With TASK, we obtain for BaMgTe2 (Pnma) a direction-averaged hole mass m_h (harmonic mean) of 0.600 mₑ.